DFT results

otherwise clean AlAs(001)-c(4×4)β, reaction H* → H(g) (desorption of a radical) at a surface As atom, a neighbouring As bears nothing, the dimer is the middle one of its block, 1.28 nm² cell by rev-vdW-DF2//r2SCAN+rVV10 (remark: not checked against measurements; includes a rearrangement of the surface; the surface rearranged as it relaxed) -> energy of desorption 1.74 eV
otherwise adsorbate-free InSb(110) surface, reaction C2H5* → C2H5(g) (desorption of a radical) at a surface In atom, nothing adsorbed on one neighboring Sb, simulation cell of 1.80 nm² by r2SCAN+rVV10 (remark: not checked against measurements) -> energy of desorption 0.98 eV